Task: estimate the HSE06 result for the (110) Hf5Fe4Pd surface [P4/mmm, No. 123] (film thickness 8.7 Å).
Answer: DOS near EF (about ±0.2 eV) 0.530 states/eV per atom